DFT results

Calculations on VCrPt2 (P4/mmm, No. 123) with r²SCAN yield a states at the Fermi level per eV per atom of its element (V 3d) of 1.14, a states at the Fermi level per eV per atom of its element (Cr 3d) of 0.74 and a states at the Fermi level per eV per atom of its element (Pt 5d) of 0.34. With r²SCAN, we obtain for Y6Au5Ga (Immm, No. 71) a states at the Fermi level per eV per atom of its element (Y 4d) of 0.60, a states at the Fermi level per eV per atom of its element (Au 5d) of 0.075, a states at the Fermi level per eV per atom of its element (Ga 4s) of 0.033 and a states at the Fermi level per eV per atom of its element (Ga 4p) of 0.58. With r²SCAN, we obtain for Pd3Zn4 (Immm, No. 71) a states at the Fermi level per eV per atom of its element (Pd 4d) of 0.14 and a states at the Fermi level per eV per atom of its element (Zn 3d) of 0.006. Calculations on SrMgGa3 (Cmcm, No. 63) with r²SCAN yield a states at the Fermi level per eV per atom of its element (Sr 4d) of 0.37, a states at the Fermi level per eV per atom of its element (Ga 4s) of 0.018 and a states at the Fermi level per eV per atom of its element (Ga 4p) of 0.40. Calculations on YPd6Al (P4/mmm, No. 123) with r²SCAN yield a states at the Fermi level per eV per atom of its element (Y 4d) of 0.38, a states at the Fermi level per eV per atom of its element (Pd 4d) of 0.58 and a states at the Fermi level per eV per atom of its element (Al 3p) of 0.16. Calculations on AgGa11Sn (C2/m, No. 12) with r²SCAN yield a states at the Fermi level per eV per atom of its element (Ag 4d) of 0.067, a states at the Fermi level per eV per atom of its element (Ga 4s) of 0.098, a states at the Fermi level per eV per atom of its element (Ga 4p) of 0.26, a states at the Fermi level per eV per atom of its element (Sn 5s) of 0.079 and a states at the Fermi level per eV per atom of its element (Sn 5p) of 0.39. With r²SCAN+rVV10, we obtain for CeAmPo6 (Amm2) a states at the Fermi level per eV per atom of its element (Ce 5d) of 0.10, a states at the Fermi level per eV per atom of its element (Ce 4f) of 1.21, a states at the Fermi level per eV per atom of its element (Am 6d) of 0.14, a states at the Fermi level per eV per atom of its element (Am 5f) of 1.23 and a states at the Fermi level per eV per atom of its element (Po 6p) of 0.35. Calculations on MnPt3 (P63/mmc, No. 194) with r²SCAN yield a states at the Fermi level per eV per atom of its element (Mn 3d) of 0.21 and a states at the Fermi level per eV per atom of its element (Pt 5d) of 0.89. Calculations on Au8ZnGe2 (C2/m, No. 12) with r²SCAN yield a states at the Fermi level per eV per atom of its element (Au 5d) of 0.084, a states at the Fermi level per eV per atom of its element (Zn 3d) of 0.004, a states at the Fermi level per eV per atom of its element (Ge 4s) of 0.096 and a states at the Fermi level per eV per atom of its element (Ge 4p) of 0.42. With r²SCAN, we obtain for CaPt4Sb2 (P42/mnm, No. 136) a states at the Fermi level per eV per atom of its element (Ca 3d) of 0.31, a states at the Fermi level per eV per atom of its element (Pt 5d) of 0.36, a states at the Fermi level per eV per atom of its element (Sb 5s) of 0.037 and a states at the Fermi level per eV per atom of its element (Sb 5p) of 0.44. Calculations on KYCuS3 (P21/m, No. 11) with r²SCAN+rVV10 yield a states at the Fermi level per eV per atom of its element (Y 4d) of 0.084, a states at the Fermi level per eV per atom of its element (Cu 3d) of 0.94 and a states at the Fermi level per eV per atom of its element (S 3p) of 0.71. Calculations on LaScAg2Sn2 (P3m1) with r²SCAN yield a states at the Fermi level per eV per atom of its element (La 5d) of 0.30, a states at the Fermi level per eV per atom of its element (La 4f) of 0.023, a states at the Fermi level per eV per atom of its element (Sc 3d) of 0.43, a states at the Fermi level per eV per atom of its element (Ag 4d) of 0.031, a states at the Fermi level per eV per atom of its element (Sn 5s) of 0.005 and a states at the Fermi level per eV per atom of its element (Sn 5p) of 0.088. With r²SCAN, we obtain for Mg2Cu5Ga4 (Fmmm, No. 69) a states at the Fermi level per eV per atom of its element (Cu 3d) of 0.079, a states at the Fermi level per eV per atom of its element (Ga 4s) of 0.073 and a states at the Fermi level per eV per atom of its element (Ga 4p) of 0.34. Calculations on La4Ni3Ge8 (Pmm2) with r²SCAN yield a states at the Fermi level per eV per atom of its element (La 5d) of 0.45, a states at the Fermi level per eV per atom of its element (La 4f) of 0.077, a states at the Fermi level per eV per atom of its element (Ni 3d) of 0.51, a states at the Fermi level per eV per atom of its element (Ge 4s) of 0.033 and a states at the Fermi level per eV per atom of its element (Ge 4p) of 0.25. With r²SCAN, we obtain for BaMnN2 (Cmce, No. 64) a states at the Fermi level per eV per atom of its element (Ba 5d) of 0.11, a states at the Fermi level per eV per atom of its element (Mn 3d) of 0.60 and a states at the Fermi level per eV per atom of its element (N 2p) of 0.23. Calculations on Y8AuSe4S3 (R-3m, No. 166) with r²SCAN yield a states at the Fermi level per eV per atom of its element (Y 4d) of 0.88, a states at the Fermi level per eV per atom of its element (Au 5d) of 0.095, a states at the Fermi level per eV per atom of its element (Se 4p) of 0.11 and a states at the Fermi level per eV per atom of its element (S 3p) of 0.061. With r²SCAN, we obtain for Nb5SnB2 (I4/mcm, No. 140) a states at the Fermi level per eV per atom of its element (Nb 4d) of 0.57, a states at the Fermi level per eV per atom of its element (Sn 5s) of 0.010, a states at the Fermi level per eV per atom of its element (Sn 5p) of 0.048 and a states at the Fermi level per eV per atom of its element (B 2p) of 0.087. With r²SCAN, we obtain for Y2Cu12Al5 (R-3m, No. 166) a states at the Fermi level per eV per atom of its element (Y 4d) of 1.31, a states at the Fermi level per eV per atom of its element (Cu 3d) of 0.11 and a states at the Fermi level per eV per atom of its element (Al 3p) of 0.35. With r²SCAN+rVV10, we obtain for Ba2TaSe2S2 (I4/mmm) a states at the Fermi level per eV per atom of its element (Ba 5d) of 0.074, a states at the Fermi level per eV per atom of its element (Ta 5d) of 1.17, a states at the Fermi level per eV per atom of its element (Se 4p) of 0.12 and a states at the Fermi level per eV per atom of its element (S 3p) of 0.079. Calculations on HfRuC (P-62m, No. 189) with r²SCAN yield a states at the Fermi level per eV per atom of its element (Hf 5d) of 0.38, a states at the Fermi level per eV per atom of its element (Ru 4d) of 0.65 and a states at the Fermi level per eV per atom of its element (C 2p) of 0.13. Calculations on SnSbP (Cm) with r²SCAN+rVV10 yield a states at the Fermi level per eV per atom of its element (Sn 5s) of 0.055, a states at the Fermi level per eV per atom of its element (Sn 5p) of 0.16, a states at the Fermi level per eV per atom of its element (Sb 5s) of 0.027, a states at the Fermi level per eV per atom of its element (Sb 5p) of 0.19 and a states at the Fermi level per eV per atom of its element (P 3p) of 0.13. With r²SCAN, we obtain for ScIrPtAl (F-43m, No. 216) a states at the Fermi level per eV per atom of its element (Sc 3d) of 0.36, a states at the Fermi level per eV per atom of its element (Ir 5d) of 0.70, a states at the Fermi level per eV per atom of its element (Pt 5d) of 0.50 and a states at the Fermi level per eV per atom of its element (Al 3p) of 0.28. With r²SCAN, we obtain for La4IrPd (P21/m, No. 11) a states at the Fermi level per eV per atom of its element (La 5d) of 1.13, a states at the Fermi level per eV per atom of its element (La 4f) of 0.11, a states at the Fermi level per eV per atom of its element (Ir 5d) of 0.24 and a states at the Fermi level per eV per atom of its element (Pd 4d) of 0.14. Calculations on LaRhSbO (P4/nmm, No. 129) with r²SCAN yield a states at the Fermi level per eV per atom of its element (La 5d) of 0.20, a states at the Fermi level per eV per atom of its element (La 4f) of 0.079, a states at the Fermi level per eV per atom of its element (Rh 4d) of 1.08, a states at the Fermi level per eV per atom of its element (Sb 5s) of 0.004, a states at the Fermi level per eV per atom of its element (Sb 5p) of 0.54 and a states at the Fermi level per eV per atom of its element (O 2p) of 0.043.